Simulation summary

We ran HSE06 ΔSCF on r²SCAN geometries on amorphous InGaZnO_x (In/Ga/Zn molar ratio 5/1/6) (quenched, defect-free, sample ID 5) (remark: such values missed their lab check; a learned potential made the glass) and found that its change in the mean binding-energy difference O 1s less In 3d (relative to crystalline In2O3) is 0.00 eV, its change in the mean binding-energy difference O 1s less Ga 2p (relative to crystalline β-Ga2O3) is -0.55 eV and its change in the mean binding-energy difference O 1s less Zn 2p (relative to crystalline ZnO) is -0.55 eV.

When amorphous In-Ga oxide (In:Ga = 2:1) (defect-free, quenched sample 5) is calculated with r²SCAN ΔSCF (remark: such values missed their lab check; a learned potential made the glass), the change in the mean binding-energy difference O 1s less In 3d (relative to crystalline In2O3) is -0.01 eV and the change in the mean binding-energy difference O 1s less Ga 2p (relative to crystalline β-Ga2O3) is -0.43 eV.

When amorphous InZnO_x (In/Zn = 1/3) (pristine) is calculated with LAK ΔSCF on r²SCAN geometries (remark: such values missed their lab check; a learned potential made the glass), the change in the mean binding-energy difference O 1s less In 3d (relative to crystalline In2O3, mean over 7 quenched samples) is -0.02 eV, the change in the mean binding-energy difference O 1s less In 3d (relative to crystalline In2O3, lowest of 7 quenched samples) is -0.12 eV, the change in the mean binding-energy difference O 1s less In 3d (relative to crystalline In2O3, highest of 7 quenched samples) is 0.04 eV, the scatter (1σ) of the change in the mean binding-energy difference O 1s less In 3d (over 7 quenched samples) is 0.05 eV, the change in the mean binding-energy difference O 1s less Zn 2p (relative to crystalline ZnO, mean over 7 quenched samples) is -0.50 eV and the change in the mean binding-energy difference O 1s less Zn 2p (relative to crystalline ZnO, lowest of 7 quenched samples) is -0.60 eV.

We ran r²SCAN ΔSCF on amorphous InGaZnO_x (In/Ga/Zn molar ratio 3/2/1) (quenched, defect-free, sample ID 5) (remark: such values missed their lab check; a learned potential made the glass) and found that its change in the mean binding-energy difference O 1s less In 3d (relative to crystalline In2O3) is 0.09 eV, its change in the mean binding-energy difference O 1s less Ga 2p (relative to crystalline β-Ga2O3) is -0.33 eV and its change in the mean binding-energy difference O 1s less Zn 2p (relative to crystalline ZnO) is -0.35 eV.

When amorphous InGaO_x (In/Ga = 1/1) (quenched, defect-free, sample ID 8) is calculated with LAK ΔSCF on r²SCAN geometries (remark: such values missed their lab check; a learned potential made the glass), the change in the mean binding-energy difference O 1s less In 3d (relative to crystalline In2O3) is 0.17 eV and the change in the mean binding-energy difference O 1s less Ga 2p (relative to crystalline β-Ga2O3) is -0.31 eV.